DFT results

* CaFe2O4-type SrSc₂O₄(001) surface: DFT-PBEsol surface energy 1.12 J m⁻²
* monoclinic Ru₂Ir₃(010) surface [C2/c, #15]: DFT-r2SCAN surface energy 2.94 J m⁻²
* monoclinic Li₂SrI₄(40-1) surface [C2/m, #12]: r2SCAN+rVV10 surface energy 0.22 J m⁻²
* tetragonal Zn₃₂O₁₅Se₁₆S(102) surface [I-4, #82]: DFT-r2SCAN surface energy 0.54 J m⁻²
* orthorhombic V₃CrIr₄(221) surface [Cmmm, #65]: DFT-r2SCAN surface energy 2.38 J m⁻²
* triclinic TiBe₈Sn₇As₁₂P₄(01-2) surface [P1, #1]: DFT-r2SCAN (remark: may be polar) surface energy 0.91 J m⁻²
* MgNb2Ru3 [P-3m1], (11-20) surface: DFT-r2SCAN surface energy 2.44 J m⁻²
* orthorhombic HfMoAl(112) surface [Imma, #74]: DFT-r2SCAN surface energy 2.32 J m⁻²